{"compound": "monoclinic Ge2H2Cl4", "space_group": "P21/c", "method": "r2SCAN+D3(BJ)", "calculated band gap [eV]": 4.54}
{"compound": "rhombohedral Cd5Zn2Se2Te5", "space_group": "R3m", "system": "[0001] axis strained uniaxially by +2.4%", "method": "r2SCAN", "calculated band gap [eV]": 0.52}
{"compound": "PtAu2AgIn2", "space_group": "R3m", "method": "HSE06", "calculated band gap [eV]": 0.00}
{"compound": "rhombohedral B5PAs3Sb", "space_group": "R3m", "system": "(0001) biaxial strain, ε = -1%", "method": "r2SCAN", "calculated band gap [eV]": 0.52}
{"compound": "triclinic C4H20Cl6Ir2O6", "space_group": "P-1", "system": "(001) biaxial strain, ε∥ = +1.6%, ε⊥ = 0", "method": "r2SCANh", "calculated band gap [eV]": 3.39}
{"compound": "Sc3ZrNi2", "space_group": "P4/mmm", "method": "HSE06", "calculated band gap [eV]": 0.00}
{"compound": "orthorhombic Sc2TiO5", "space_group": "Cmcm", "system": "(001) biaxial strain, ε = +1.6%", "method": "r2SCAN", "calculated band gap [eV]": 3.56}
{"compound": "AlGaN2", "space_group": "P3m1", "method": "GW (G0W0 from PBE)", "calculated band gap [eV]": 4.12}
{"compound": "L21 NbCo2Al", "system": "under uniaxial strain of -1.5% in the [001] direction, other dimensions fixed", "method": "PBEsol+DMFT", "calculated band gap [eV]": 0.00}
{"compound": "HfWSi2C4", "space_group": "P3m1", "system": "P3m1 order with 20% unlike pairs", "method": "HSE06", "calculated band gap [eV]": 0.00}
{"compound": "triclinic C14H10Al2Cl4O4", "space_group": "P-1", "method": "HSE06+D3(BJ)", "calculated band gap [eV]": 4.19}
{"compound": "trigonal KNiO6I", "space_group": "P312", "method": "LDA", "calculated band gap [eV]": 1.31}